Computed values

3C-GeC, (001) plane strained biaxially by +2%; MACE-MPA-0 (machine-learned potential); volume 13 Å³/atom
GeSe, 2D slab, +1.6% in-plane biaxial strain; PET-OMAD-S (machine-learned potential); energy relative to the unstrained cell 3.911 meV/atom; mean in-plane stress, positive in tension 0.927 N/m